Computed values

Sr24RhSi7O8 (space group Pm)
functional: r²SCAN+rVV10
remark: the magnetic order is undecided
largest atomic moment: 0.10 μB
magnetisation: 0.01 T
size of the spin polarisation at Fermi level: 100 %